hybrid DFT (HSE06) predicts that SrMg2N2 (space group P-3m1) has a net magnetic moment of 0.00 μB per atom.